monoclinic Cs-Bi compound Cs₃Bi₂ (C2/c), Bi-site Sn, dopant: Sn, 12.5% by rMS-RPBEl → average DOS within approximately ±0.4 eV of the Fermi level 0.883 states/eV per atom
orthorhombic Ag-In compound Ag₃In (Fmmm) by r²SCAN → a-axis length 5.949 Å, b 5.951 Å, lattice constant c 16.59 Å, mass per unit volume 9.914 g/cm^3, avg. NN distance rNN 2.935 Å, mean Ag–neighbor distance (12 nearest neighbors) 2.961 Å
orthorhombic scandium palladium silicide (Sc₅Pd₄Si₆) (Immm), Pd-site Ag, dopant: Ag, 12.5% by r²SCAN (remark: doubtful: the average over energy may be far from the value at the Fermi level itself, and can even change the other way) → average DOS within approximately ±0.4 eV of the Fermi level 0.297 states/eV per atom
orthorhombic cesium rubidium gold oxide (CsRb₃Au₄O₄) (Imm2) by PBEsol → electron band mass 0.33 m_0
orthorhombic Ca₅Ge₃O (Fmmm), Ge-site Si (8-fold site), 1 in every 12 substituted by LDA → average DOS within approximately ±0.4 eV of the Fermi level 0.543 states/eV per atom
tetragonal Al₂GeSe (I4̄2d), (110)-oriented surface, 6.1 Å slab by LDA (remark: doubtful: it includes the strain energy of another functional's geometry) → surface energy γ 0.8 J/m²
tetragonal La-Pd-Bi compound LaPdBi₂ (P4/nmm), (101)-oriented surface, 8.4 Å slab by BLYP → average DOS within approximately ±0.2 eV of the Fermi level 0.676 states/eV per atom
HfGeSi2O8 (Cmm2), S substituting for O (next to 1 Ge, 1 Hf and 1 Si), 1 in 16 by evGW@r2SCAN → calculated largest eigenvalue gap in the neighborhood of the Fermi level 5.684 eV, calculated highest occupied to lowest unoccupied eigenvalue gap 5.684 eV
tetragonal Y-Ag compound YAg₈ (I4/mmm) by PET-MAD-S 1.6 (machine-learned potential) (remark: without LO-TO splitting) → highest-frequency Γ mode without LO–TO splitting 171 1/cm
monoclinic tin manganese telluride (Sn₂MnTe₄) (C2/m), (100)-oriented surface, 20.3 Å slab by HSE12 (remark: doubtful: this k-mesh is coarse for a metal) → work function φ 4.8 eV
orthorhombic hafnium tantalum titanium silicide (HfTa₂TiSi₂) (Pmc2₁) by PBEsol → average DOS within approximately ±0.4 eV of the Fermi level 0.563 states/eV per atom, polycrystalline shear modulus in the Voigt-Reuss-Hill approximation 126.6 GPa, polycrystalline Young's modulus (Hill) 309.4 GPa, largest normal-mode wavenumber at the simulation cell's Brillouin-zone center 423.1 1/cm, mixing energy relative to TaTiSi and HfTaSi in the P4/mbm structure 2.659 meV per atom, Poisson's ratio νH in the Hill approximation 0.222
V2Ru (P-3m1) by PBEsol (remark: without LO-TO splitting) → highest-frequency Γ mode without LO–TO splitting 297 1/cm
monoclinic Ti-Nb-Co compound Ti₃NbCo₈ (Cm), neutral Ti vacancy (next to 12 Co, 3 Nb and 1 Ti), 36 atoms/cell by r²SCAN → average DOS within approximately ±0.4 eV of the Fermi level 1.319 states/eV per atom
trigonal Rh-Cu-Al compound RhCu₃Al₆ (P3m1), (112̄0)-oriented surface, 8.3 Å slab by r2SCAN+D3(BJ) (remark: doubtful) → average DOS within approximately ±0.2 eV of the Fermi level 0.269 states/eV per atom
cotunnite HfO₂ (Pnma), O-site P (3-fold site), 1 in every 16 substituted by rMS-RPBEl (remark: doubtful) → calculated largest eigenvalue gap in the neighborhood of the Fermi level 1.042 eV [experiment: HfO2 (phase not stated): band gap 5.6 eV (approximate, gate dielectric)]
orthorhombic niobium tungsten boride (NbWB) (Cmcm), (100)-oriented surface, 4.9 Å slab by PBEsol → work function φ 4.2 eV
monoclinic lead copper fluoride (PbCuF₄) (C2/m), (010)-oriented surface, 11.5 Å slab by LDA+U (remark: doubtful: the cells may differ in a second way, such as a distortion that only some of them made, so their differences needn't come from the stated change) → ionization potential (IP) 7.8 eV
hexagonal Ta-Mo-Ru-Pt compound TaMoRu₃Pt₃ (P6̄m2), Ru-site Fe, 1 in every 9 substituted by r2SCAN+rVV10 → average DOS within approximately ±0.4 eV of the Fermi level 0.626 states/eV per atom, spin polarisation of the electronic states near the Fermi level -8.12 %, net spin magnetization integrated over the cell 2.174 μB, largest local magnetic moment (spin contribution) 2.815 μB
orthorhombic Pt-Pd compound Pt₃Pd₁₃ (Amm2), neutral Pd vacancy (site 1 of 7), 32 atoms/cell by r²SCAN → average DOS within approximately ±0.4 eV of the Fermi level 1.587 states/eV per atom
trigonal titanium manganese fluoride (Ti₂MnF₉) (P3̄m1), F-site Cl (next to 1 Mn and 1 Ti), 1 in every 27 substituted by r2SCANh → calculated largest eigenvalue gap in the neighborhood of the Fermi level 1.630 eV, calculated highest occupied to lowest unoccupied eigenvalue gap 0.489 eV, net spin magnetization integrated over the cell 18 μB, largest local magnetic moment (spin contribution) 4.434 μB
trigonal Rh-Pt compound Rh₂Pt₇ (P3̄1m), (101̄0)-oriented surface, 16.5 Å slab by HSE06 → calculated VBM–CBM gap 0.0 eV
monoclinic Co₃Se₄ by SCAN → net spin moment 0.2 μB per atom
KTe (P63/mmc), (11-20) surface, 11.1 Å film by LDA → electron affinity 3.1 eV
β-GaSe (P6₃/mmc), Se-site B, 1 in every 16 substituted by rVV10 (remark: doubtful) → net spin magnetization integrated over the cell 0.494 μB, largest local magnetic moment (spin contribution) 0.032 μB